A regular Si-Si bond with added H and OH (charge 0; 0.6 Å into the Si from the interface; nearest its centre are Si at 0.7 Å, O at 1.3 Å and O at 1.4 Å) in a stack of atomistic model 2 of SiO2 on the (001) surface of silicon was studied in PBEsol on HSE06 geometries (remark: atoms' shifts narrowly missed their lab check; one small model of the interface), where its initial-state Si 2p XPS shift produced by the defect at a single atomic site 0.7 Å from its center equals 0.09 eV, its initial-state O 1s XPS shift produced by the defect at a single atomic site 1.3 Å from its center equals 0.19 eV, its initial-state O 1s XPS shift produced by the defect at a single atomic site 1.4 Å from its center equals -0.16 eV, its initial-state Si 2p XPS shift produced by the defect at a single atomic site 2.8 Å from its center equals 0.21 eV, its defect-induced initial-state Si 2p binding-energy shift for one atom 2.9 Å from the defect center (lower-valued of 2 site types at that distance) equals -0.12 eV and its initial-state ΔBE(Si 2p) due to the defect (single atom, higher ΔBE of 2 site types 2.9 Å from defect center) equals -0.01 eV.